DFT results

| Formula | Space group | Case | Method | Remark | Result |
|---|---|---|---|---|---|
| orthorhombic RuV2Si | Ama2, #40 | - | r²SCAN | - | formation energy from the elements -0.62 eV per atom |
| tetragonal IrGaTeO6 | P42nm, #102 | temperature: 300 | Boltzmann equation in r²SCAN | without scattering by electrons | directionally averaged lattice contribution to the thermal conductivity at 300 K (DFT, r2SCAN) 22.5 W m-1 K-1; lowest directional κ_L at 300 K (r2SCAN, phonon BTE) 20.44 W m-1 K-1; lattice thermal conductivity anisotropy ratio κ_max/κ_min at 300 K (BTE, r2SCAN) 1.31 |
| FeBeGe | I4mm | - | PBEsol | - | shear modulus G 138 GPa; elastic modulus (E) 334 GPa |
| NH4Al6(C3H6ON5)F20·H2O | P1 | - | r²SCAN+rVV10 | - | shear modulus G 32 GPa; elastic modulus (E) 74 GPa |
| tetragonal zinc tin antimonide | I-42d, #122 | - | r²SCAN+rVV10 | - | mean atomic volume 31.1 A^3/atom |
| Li3CuZn2Ge2 | P-4m2 | - | r²SCAN | - | ρ 5.37 g/cm3; E_compound − E_competing phases 95 meV/atom; cohesive energy 2.63 eV per atom; DOS(E_F) 0.09 per eV per atom |
| tetragonal GaZnHgCuTe4 | I-4, #82 | - | HSE06 | - | computed band gap 0.97 eV |
| monoclinic NbTiCa2O6 | P21/c, #14 | - | r²SCAN+rVV10 | - | transport spin polarization (negative if minority spins dominate) 0.00 %; r.m.s. velocity on the Fermi surface 4.12 10⁵ m/s; minimum plasma energy ħω_p over all directions 3.08 eV; product of bulk resistivity and electron mean free path 20.0 10⁻¹⁶ Ω m²; resistivity–mean free path product along the most favorable axis 18.7 10⁻¹⁶ Ω m²; resistivity scaling figure of merit ρ_0 × λ (worst axis) 21.3 10⁻¹⁶ Ω m² |